crystal & case & method & remark & C 1s binding energy (referenced to the vacuum level of the adsorbate-free surface, calibrated to one measured line) [eV] \\
\hline
α-cristobalite SiO$_2$(101) with 4.9 Q³ silanols/nm² & C atom (bonded to 3 H and C; one of 2 alike) of intact adsorbed AlMe2(OiPr), coverage 0.61 per nm² & HSE06 ΔSCF on r2SCAN+rVV10 geometries & its lab check passed, but had no case like this & 290.06 \\